monoclinic Li5Hf2F13 (No. 12) was studied in r2SCAN, where its energy above hull equals 69 meV/atom, its cohesive energy equals 5.19 eV/atom, its density equals 4.69 g/cm³ and its formation energy with spin-orbit coupling equals -3.589 eV/atom.

Within r2SCAN, orthorhombic Y2B4C (No. 71) is found to have an elastic constant (C44) of 78.9 GPa, an elastic constant (C55) of 149 GPa and an elastic constant (C66) of 155 GPa.

TiNiRuRh (Pmmm) was studied in r2SCAN, where its unscreened plasma energy of free electrons equals 5.73 eV, its least unscreened plasma energy over polarisations equals 5.14 eV, its lowest plasmon equals 9.55 eV, its sunlight absorbed by an opaque piece equals 33 %, its daylight through a 10 nm film equals 9 % and its width of hyperbolic range equals 0.00 eV.

monoclinic ZnMoO4 (No. 13) was studied in r2SCAN shifted to the HSE06 gap, where its refractive index at 589 nm (along b) equals 2.33, its refractive index at 589 nm (along c) equals 2.55 and its refractive index at 589 nm (along a) equals 2.56.